Calculated properties

Task: estimate the PET-MAD (a learned potential) result for O2 on a one-atom-thick Re overlayer on Ru(0001) (strained by -4.25%, O adatoms at 3/4 ML).
Answer: O2 dissociation barrier 0.00 eV and O2 dissociative adsorption energy -6.50 eV

Q: What does PET-MAD (a learned potential) give for the O–Si⁴⁺–O hop of S around site 126 (∠Si–O–Si = 162° and 131°) in a-SiO2 with one VO at strain ε = +1.0%?
A: The formation energy relative to the atom in crystalline Si is 1.45 eV and the energy change in the hop is -1.10 eV.

Task: estimate the the mean of r²SCAN and BEEF-vdW result for O/Pt(111) at +7% strain.
Answer: O adsorption energy at 1/4 ML -1.58 eV, O adsorption energy from 1/4 to 1/2 ML -1.23 eV, O adsorption energy from 1/2 to 1 ML -0.301 eV, change in work function at 1/4 ML 0.17 eV and energy of swapping the top two layers under oxygen 0.00 eV/atom

Task: estimate the MP2 (Psi4) result for the Al(CH3) + H3SiH2Si–F insertion reaction.
Answer: binding energy of the complex 8.65 kJ/mol, insertion barrier 9.34 kJ/mol and reaction energy -196.86 kJ/mol

Task: estimate the PET-MAD (a learned potential, unrelaxed) result for As at film void site 1 (neighbors Ti ×1, Si ×6) in a-Ti0.33Si0.67/Si contact stack sample #2.
Answer: segregation energy from the bulk 0.972 eV

Q: What does r²SCAN (VASP, relaxed) give for Sn for Si in plane 1 (site 1, with 3 Ti and 3 Si as neighbours) at a contact of amorphous Ti0.50Si0.50 on Si, sample 7?
A: The segregation energy from the bulk is -0.457 eV, the shift of the electron barrier is -0.037 eV and the volume added by the dopant is 8.11 Å³.

Task: estimate the PET-MAD (a learned potential) result for oxygen on a monolayer of Pt on Ir(111), after 30 L of O2 at 400 K.
Answer: adsorption energy of the last O atoms -1.02 eV and mean O adsorption energy -1.36 eV

Q: What does HSE06 give for C migration along Se–Si⁴⁺–O (Se substituting for O) at the Si(001)/SiO2 interface under -6.0% strain (model B, around site 13, Si–O–Si angles 138° and 131°)?
A: The formation energy relative to the atom in crystalline Si is 3.96 eV and the energy change in the hop is 1.06 eV.